DFT results

formula; case; method; remark; IR intensity per cell from the dynamic dipole normal to the surface [km/mol]
α-cristobalite SiO2(101) surface with 4.9 single silanol groups per nm²; "band of the symmetric Hf-O stretch of O bonded to two Hf (mixed with the Hf-N stretch of N bonded to two C and Hf; Hf-O stretch of OH bonded to two Hf; one mode per cell) at the reacting site after the step Hf-O-H* + Hf(NMe2)4 → Hf-O-Hf(NMe2)3* + HNMe2 (earlier: HfCl4 binds at O-H and loses Cl as HCl, then H2O replaces the grafted group's Cl with OH, releasing HCl (three times)), 1.6 nm² cell"; r²SCAN+rVV10; "not checked against measurements; the product may have lower forms"; 3.5